crystal; symmetry; theory; average volume per atom [Å³ per atom]
NH4SF3; P1; r²SCAN+D4; 10.8